DFT results

- tetragonal SnPb₄Se₂Te₃ in I4mm, (1 0 0)-oriented surface, 4.4 Å thick film: HSE E_surf 0.2 J/m2
- orthorhombic Mo₄WGe₁₀ in Fmmm, (0 1 0)-oriented surface, 8.2 Å thick film: DFT-LDA (remark: doubtful: it includes the strain energy of another functional's geometry) E_surf 1.8 J/m2
- hexagonal Al₃PtY₃Ge₂ in P6̄2m, (101̄0)-oriented surface, 18.0 Å thick film: r2SCAN+D3(BJ)+SOC E_surf 1.3 J/m2
- Pd3Te2 in Cmcm, (100) surface, 3.9 Å film: PET-OMat-S (machine-learned potential) E_surf 0.3 J/m2
- tetragonal W₄V₅Ta in P4/mmm, (1 1 0)-oriented surface, 8.7 Å thick film: r2SCAN+SOC (remark: doubtful: it includes the strain energy of another functional's geometry) E_surf 3.0 J/m2
- hexagonal AlLa₆Sb₂ in P6̄2m, (101̄0)-oriented surface, 14.7 Å thick film: GGA-PBEsol E_surf 0.9 J/m2
- Zr2Pd2Au in Cmcm, (001) surface, 9.7 Å film: HSE (remark: doubtful: it includes the strain energy of another functional's geometry) E_surf 1.5 J/m2
- tetragonal In₃MgSr in I4̄m2, (1 0 0)-oriented surface, 7.0 Å thick film: GGA-PBEsol E_surf 0.8 J/m2
- rhombohedral InTi₂N in R3m, (112̄0)-oriented surface, 9.1 Å thick film: r²SCAN E_surf 1.9 J/m2
- monoclinic GaInNAs in Cm, (0 1 0)-oriented surface, 7.4 Å thick film: PET-OMAD-S (machine-learned potential) E_surf 0.3 J/m2
- CsNa2TaS4 in I-42m, (100) surface, 3.6 Å film: GGA-PBEsol E_surf 0.3 J/m2
- orthorhombic NiCo₄ in Immm, (0 0 1)-oriented surface, 18.3 Å thick film: HSE (remark: doubtful: it includes the strain energy of another functional's geometry) E_surf 2.3 J/m2
- hexagonal Sn₂IrLa₆ in P6̄2m, (101̄0)-oriented surface, 22.0 Å thick film: HISS (remark: doubtful: it includes the strain energy of another functional's geometry) E_surf 0.7 J/m2
- ilmenite nickel titanium oxide, (112̄0)-oriented surface, 7.5 Å thick film: PET-OMat-S (machine-learned potential) (remark: not the ground state) E_surf 1.3 J/m2
- tetragonal TiZr₄N₅ in I4/m, (1 1 0)-oriented surface, 5.0 Å thick film: GGA-PBEsol E_surf 2.4 J/m2
- MoRuAl4 in Cmmm, (100) surface, 9.0 Å film: DFT-LDA (remark: doubtful: it includes the strain energy of another functional's geometry) E_surf 1.9 J/m2
- cubic MoNaF₆ in Fm3̄m, (0 0 1)-oriented surface, 4.2 Å thick film: r2SCAN+rVV10 (remark: doubtful: it includes the strain energy of another functional's geometry) E_surf 0.1 J/m2
- hexagonal Zr₄Mg₃ in P6₃/m, (0001)-oriented surface, 5.0 Å thick film: HSE03 (remark: doubtful: it includes the strain energy of another functional's geometry) E_surf 1.2 J/m2
- tetragonal GaAu₃Mg₄ in P4/mmm, (1 1 0)-oriented surface, 11.6 Å thick film: PBEsol+D3(BJ) (remark: doubtful: it includes the strain energy of another functional's geometry) E_surf 1.4 J/m2
- Pd4Ag5 in I4/mmm, (001) surface, 6.0 Å film: EAM (force field) E_surf 1.2 J/m2
- trigonal CoBaO₂ in P3₁21, (101̄0)-oriented surface, 16.4 Å thick film: GGA-PBEsol E_surf 0.8 J/m2
- tetragonal SnSrLi₂Se₄ in I4̄2m, (1 0 0)-oriented surface, 7.0 Å thick film: r²SCAN E_surf 0.3 J/m2
- monoclinic AlZr₂Si₂ in C2/c, (0 1 0)-oriented surface, 5.2 Å thick film: rMS-RPBEl (remark: doubtful: it includes the strain energy of another functional's geometry) E_surf 1.7 J/m2
- Y4RuCu3 in P4/mmm, (110) surface, 12.0 Å film: DFT-LDA (remark: doubtful: it includes the strain energy of another functional's geometry) E_surf 1.5 J/m2